Computed values

Q: What does PET-MAD-S 1.6 (machine-learned potential) give for Zn2Cd2SeTe3 (space group R3m)?
A: The volume is 30.2 Å³/atom.

Task: estimate the DFT (PBE) result for InGa2N3 (space group R3) (+2.4% biaxial strain in the (0001) plane).
Answer: lattice constant a 5.925 Å, lattice constant c 16.09 Å, density 6.032 g/cm³, mean distance to the nearest neighbour 2.018 Å, shortest distance from Ga to its first shell of neighbours 1.965 Å and longest distance from Ga to its first shell of neighbours 2.079 Å

Task: estimate the DFT (PBE) result for rock-salt NaF (space group Fm-3m) (+1% uniaxial strain along [110]).
Answer: density 2.681 g/cm³, mean distance to the nearest neighbour 2.344 Å, shortest distance from Na to its first shell of neighbours 2.344 Å, longest distance from Na to its first shell of neighbours 2.356 Å and mean transverse strain -0.244 %
Experimentally, unstrained NaF (villiaumite, cubic, Fm-3m) has a density of 2.79 g/cm³.

Task: estimate the PBE0@PBE result for BAs (space group P6$_3$mc) (in the unit cell of BP).
Answer: computed band gap 1.78 eV
Measurements on unstrained BAs (F-43m) find a band gap of 1.8 eV (approximate value).

Q: What does DFT (PBEsol) give for alpha-B ((10-10) biaxial strain, ε = -0.8%) (remark: without LO-TO splitting)?
A: The top optical phonon is 1206 cm-1.

Task: estimate the DFT (PBE) result for C15 Be$_2$Ta (at p = 12 GPa) (remark: without LO-TO splitting).
Answer: top optical phonon 685 cm-1

Task: estimate the PET-OMat-S (machine-learned potential) result for Al2MnCo (space group P4/mmm).
Answer: energy of formation -0.44 eV/atom

Task: estimate the DFT-LDA result for In$_4$PAsSb$_2$ (space group I-4) (remark: without LO-TO splitting).
Answer: top optical phonon 305 cm-1

Q: What does PBE+D3(BJ) give for AlVTe$_4$ (space group P-6m2) (in the unit cell of GaVTe$_4$)?
A: The mean distance to the nearest neighbour is 2.742 Å and the mean distance from the Al site to its 6 nearest neighbours is 2.774 Å.

Q: What does DFT (PBE) give for ZrNb$_3$WC$_5$ (space group R3m)?
A: The volume is 11.3 Å³/atom.

Task: estimate the PBE+D3(BJ) result for LiCd (space group P4/mmm) (in the unit cell of LiZn).
Answer: density of states within about 0.2 eV of the Fermi level 0.248 states/eV per atom and mean Fermi velocity 12.26 10⁵ m/s

Task: estimate the SevenNet-l3i5 (machine-learned potential) result for Fe3AlO6 (space group R3) (remark: without LO-TO splitting).
Answer: top optical phonon 638 cm-1